First-principles data

| formula | symmetry | system | functional | result |
|---|---|---|---|---|
| Ba3Nb2O2(PO4)4 | P-1 | (010) slab, outermost layer a half layer of BaO2, subsurface O | DFT (r2SCAN) | outer atoms move out from slab middle (Ba) -0.25 Å |
| LaB6 | Pm-3m | (111) surface, ending in 3 B over La | DFT (r2SCAN) | outer atoms move out from slab middle (B) -0.14 Å |